Computed values

Within HSE06@PBE, a neutral Se self-interstitial in ordered ZnS0.6Se0.4 in Cm, no. 8 (30-atom cell) is found to have a calculated maximum bandgap in the neighbourhood of the Fermi energy of 2.338 eV and a calculated E_gap (HOMO-LUMO) of 2.338 eV.
The (110) surface plane of B1 hafnium(IV) carbide (9.7 Å film) was studied in LDA, where its surface energy σ equals 4.09 J m⁻². Experiment gives HfC (phase not stated) a mean surface energy of 2.13 J/m² (1723 K, multiphase equilibrium).